We ran r2SCAN with spin–orbit coupling on conduction-band electrons in rhombohedral ordered Sn0.2Ge0.8Te0.8Se0.2 [R3m] (remark: The undoped crystal's own electrons and holes change the coefficient by 10 μV/K or more up to 10¹⁸ per cm³ at 600 K and up to 10¹⁹ at 900 K, and the second set's often at heavier doping and lower temperature too. Those values hang on the gap, and on giving electrons and holes the same relaxation time. r2SCAN usually makes a gap too narrow. HSE06 gives these bands a gap of 0.61 eV) and found that its highest power factor over relaxation time (with a coefficient of at least 100 microvolt per K, 300 K) is 13 ×10¹⁰ W/(m K² s).